At the DFT (PBEsol) level, La3GaO in Pm-3m shows a compression modulus of 75 GPa. According to HSE06 hybrid DFT, tetragonal In<sub>4</sub>NP<sub>2</sub>Sb in P-4m2 has a compression modulus of 72 GPa.